Within r2SCAN + T-matrix and Boltzmann transport, the point defect W_Si in 4H-carborundum [P63mc, No. 186] (4H polytype, quasi-cubic (k) Si site, charge +1, 1 unpaired electron, no free-carrier scattering, 1e20 defects/cm³, averaged over directions) (remark: this method missed its lab check on dopants that give free carriers; the defect's scattering is probably a little low; leaves out scattering by the defect's spin or reorientation; rough, as its electronic state depends on the k-points) is found to have a kL (T = 300 K, boundary scattering length 20 nm) of 24.1 W/(m·K), a kL (T = 300 K, boundary scattering length 100 nm) of 47.4 W/(m·K) and a kL (T = 300 K, boundary scattering length 1000 nm) of 68.6 W/(m·K).